Calculated properties

At the r²SCAN+rVV10 level, SiSeS in #14 shows an effective hole mass for density of states calculations of 8.6 m₀, a valence-band effective DOS at room temperature of 6.4e+20 cm^-3 and an energy spacing of the two uppermost valence bands of 0.00 eV.

According to r²SCAN+U shifted to the HSE06 gap, AgPbFeF6 in P42nm has a refractive index n (λ → ∞) of 1.67, an optical dielectric constant of 2.78, an index of refraction n for 589 nm light of 1.70, a long-wavelength birefringence of 0.034, a refractive-index anisotropy at 589 nm of 0.036 and an Abbe no. of 26.

At the r2SCAN level, CuGa3 in #123 shows a 3d-projected local density of states at the Fermi level per eV per copper atom of 0.082, a 4s-projected local density of states at the Fermi level per eV per gallium atom of 0.098 and a 4p-projected local density of states at the Fermi level per eV per gallium atom of 0.24.

According to HSE06, Sc5VN6 in #12 has a theoretical min. direct gap of 0.26 eV.